[DFT-PBE] MoTaZr in Cmmm: ΔEf = 0.1 eV per atom
[PBEsol+D3(BJ)] Zn₂PBr in P3m1: ΔEf = -0.3 eV per atom
[MS2] TiZrSi₂Ge₂ in P2 (remark: doubtful: it includes the strain energy of another functional's geometry): ΔEf = -0.5 eV per atom
[DFT-PBEsol] Ta₄SnCa₃O₁₄ in R3̄m: ΔEf = -2.9 eV per atom
[WC] LaY5Ta2O14 in C2/m (remark: doubtful: it includes the strain energy of another functional's geometry): ΔEf = -3.5 eV per atom
[DFT (LDA)] ordered Sn₀.₅Si₀.₅C in R3m (remark: doubtful: it includes the strain energy of another functional's geometry): ΔEf = 0.4 eV per atom
[DFT-PBE] hexagonal lithium antimonide: ΔEf = -0.6 eV per atom
[PBE+D3(BJ)] YCBr in C2/m: ΔEf = -1.3 eV per atom
[DFT (LDA)] AgSb₂AlSe₅ in P3m1 (remark: doubtful: it includes the strain energy of another functional's geometry): ΔEf = -0.3 eV per atom
[DFT (LDA)] ReMo₂S₅Se, two-dimensional structure (remark: doubtful: it includes the strain energy of another functional's geometry): ΔEf = -0.8 eV per atom
[PET-OMat-S (machine-learned potential)] Al₂CuAg₂ in C2/m: ΔEf = -0.1 eV per atom
[DFT-PBE] Cu₂La in P6/mmm (remark: doubtful: it includes the strain energy of another functional's geometry): ΔEf = -0.2 eV per atom